Calculations on the point defect Mo_W in WMn2Si [Fm-3m] (1 in 8) with r2SCAN yield a density of states within about 0.4 eV of the Fermi level of 0.441 states/eV per atom.
Calculations on Lu2Ni2In [P4/mbm] with optB88-vdW (remark: doubtful) yield a density of states within about 0.2 eV of the Fermi level of 0.630 states/eV per atom.